First-principles data

Calculations on tetragonal ordered ZnSe0.5S0.5 in P-4m2 with hybrid DFT (HSE06) yield a net spin moment of 0.0 μB per atom.

With DFT (r2SCAN), we obtain for rock-salt ScBi a r2SCAN plasma frequency of 2.48 eV, a r2SCAN resistivity of a square wire of width 8 nm at 300 K of 68.7 μΩ cm, a Ziman resistivity ρe-ph at T = 77 K (r²SCAN) of 2.97 μΩ cm, a phonon-limited (1/ρ)(dρ/dT) at T = 300 K from r2SCAN of 0.36 % per K, a r2SCAN Drude scattering time τ at 300 K of 40.7 fs and a r2SCAN electrical resistivity anisotropy ratio (max/min) of 1.

Calculations on rhombohedral MnBr3 in R3 with hybrid DFT (HSE06) yield a calculated band gap of 0.8 eV.

With hybrid DFT (HSE06), we obtain for rhombohedral Bi2CdHfO6 in R3 a net spin moment of 0.0 μB per atom.

With r2SCAN+rVV10, we obtain for monoclinic ZrTe3 in P21/m an E_form of -0.8 eV atom⁻¹.

With DFT (PBE), we obtain for tetragonal NaNi2Ge2 in I4/mmm a V/N of 17 Å³ per atom.

With DFT (r2SCAN), we obtain for monoclinic NaSc(SO4)2 in C2/m an electronic part of the relative permittivity (εel) of 2.66.

With DFT (r2SCAN), we obtain for NaGaS2 in C2/c a ρ of 2.99 g/cm^3, a decomposition energy (negative if stable) of -30 meV atom⁻¹ and a cohesion energy of 3.59 eV atom⁻¹.

With DFT (r2SCAN), we obtain for orthorhombic KBr2F in Pmc21 a ρ of 3.20 g/cm^3, a decomposition energy (negative if stable) of 33 meV atom⁻¹ and a cohesion energy of 2.54 eV atom⁻¹.

With hybrid DFT (HSE06), we obtain for rhombohedral GaGeSiP in R3m an electronic part of the relative permittivity (εel) of 10.87, a frequency of the lowest-lying optic mode at the zone centre of 83 cm^-1 and a wavenumber of the highest vibrational mode at the Brillouin zone center with TO–LO splitting of 489 cm^-1.

Calculations on Li3Cu2P2 in R-3m with DFT (r2SCAN) yield a ρ of 3.47 g/cm^3, a decomposition energy (negative if stable) of 32 meV atom⁻¹, a cohesion energy of 3.30 eV atom⁻¹ and a DOS at the Fermi level of 0.18 per eV per atom.

With r2SCAN, from the optical spectrum, we obtain for cubic Li2SrHg in Fm-3m a plasma frequency of the conduction electrons of 4.31 eV.